Calculated properties

compound & symmetry & case & theory & remark & result \\
\hline
LiCuHBr & R3m & (11-20) surface, 7.5 Å film & GLLB-SC & - & calculated energy gap 5.01 eV \\
N8 Si5 Zr1 & I$\bar{4}$ & O$_{\mathrm{i}}^{×}$, 28-atom supercell, referenced to the pure elements & WC & doubtful: it includes the strain energy of another functional's geometry & formation energy E$_{f}$ 0.03 eV \\
Co3Ni2Si10 & C2/m & Al substituting for Co (site 2 of 2), 1 in 6 & r2SCAN & - & density of states within about 0.4 eV of the Fermi energy 0.236 states/eV per atom \\
beta-ruthenium tetraphosphide & P$\bar{1}$ & V$_{\mathrm{P}}^{×}$ (site 4 of 6), 30-atom host supercell, P-rich regime & PW91 & doubtful: it includes the strain energy of another functional's geometry & formation energy E$_{f}$ 3.14 eV \\
Al2 As1 In2 P3 & Pmm2 & - & PBE & doubtful & ε$_{∞}$ (isotropic average) 9.984; directionally averaged long-wavelength refractive index 3.160 \\
sodium metaantimonite & C2/c & - & LDA & - & electron band mass 0.48 m_0 \\
Cd1 Pb1 S1 Se1 & R3m & - & vdW-DF-cx & - & harmonic average of the effective mass of holes over crystal directions 0.467 m_0 \\
Ge4 S7 Se1 & R3m & V$_{\mathrm{S}}^{×}$ (site 2 of 3), 24-atom supercell, referenced to the pure elements & MACE-MPA-0 (machine-learned potential) & - & formation energy E$_{f}$ 0.63 eV \\
CsCl-type TaMo & - & (1 1 0) surface, slab thickness = 9.0 Å & PBE & doubtful: it includes the strain energy of another functional's geometry & E$_{surf}$ 2.68 J/m^2 \\
N1 Re3 & P$\bar{6}$m2 & (11$\bar{2}$0) surface, slab thickness = 7.0 Å & r2SCAN & - & vacuum work function 4.79 eV \\
manganous sulfide & R$\bar{3}$m & Sb$_{\mathrm{Mn}}$, site fraction 1/14 & MACE-MPA-0 (machine-learned potential) & - & substitutional energy 1.63 eV \\
zirconium(IV) oxide & - & film, in (100) orientation,, ca. 7 Å thick & r2SCAN & - & electron affinity χ 3.81 eV \\
C3 Nb1 Ta2 & Immm & (0 1 0) surface, slab thickness = 9.0 Å & LDA & doubtful: the k-mesh, or the interpolation on it, may be too coarse & density of states within about 0.2 eV of the Fermi energy 0.292 states/eV per atom \\
Mg1 O2 Zn1 & Cmmm & (0 1 0) surface, slab thickness = 7.7 Å & PBE & - & vacuum work function 5.16 eV \\
Co3 Ge2 Ni1 & Pm & - & PBEsol & - & average volume per atom 11.2 Å³ per atom \\
Hf3Nb2C5 & R-3m & Sc substituting for Hf (site 1 of 2), 16.7% Sc & r2SCAN & doubtful & unit-cell parameter c 39.68 Å \\